r²SCAN on HSE06 geometries gives a Ru_{Ge} center in tetragonal germanium oxide (charge +1, spin 3/2, about D2h symmetry, nucleus: Ge with 6 O at 1.87 to 1.95 Å, 3.48 Å from the atom with the most spin, mean of 4 alike) (remark: the isotropic part lacks core polarization) an isotropic hyperfine coupling A_iso of the ⁷³Ge nucleus of -0.60 MHz and an anisotropic ⁷³Ge hyperfine coupling constant b (A∥ = a + 2b) of -0.12 MHz. PBEsol on HSE06 geometries gives the v_{Ge}–P_{Ge} complex in germanium (Ge) (at the measured lattice, charge -2, spin 1/2, about Cs symmetry, nucleus: Ge with 4 Ge at 2.45 to 2.49 Å, 4.33 Å from the atom with the most spin, mean of 2 alike) (remark: probably depends on the cell's size; sensitive to the k-mesh; the isotropic part lacks core polarization) an isotropic hyperfine coupling A_iso of the ⁷³Ge nucleus of -7.17 MHz and an anisotropic ⁷³Ge hyperfine coupling constant b (A∥ = a + 2b) of -1.78 MHz.